Computed values

r²SCAN gives PdPt4Zn5 (No. 123) a mean Bader basin volume (Pd) of 16.5 Å³, a mean Bader basin volume (Pt) of 18.2 Å³ and a mean Bader basin volume (Zn) of 10.3 Å³.